First-principles data

Calculations on the point defect W_Si in 4H-silicon carbide (4H polytype, charge +1, spin 1/2, on the quasi-cubic site of Si, about Cs symmetry, nucleus: W with 4 C at 1.98 to 2.01 Å, part of the defect and with the most spin) with PBEsol on HSE06 geometries (remark: transition-metal guests' couplings missed their lab check; much of the isotropic part may be the PAW potential's error; the PAW potential made test molecules' isotropic parts too large; the orbital term is left out, and may be large; the isotropic part lacks core polarization) yield an isotropic ¹⁸³W hyperfine coupling a of -58.1 MHz.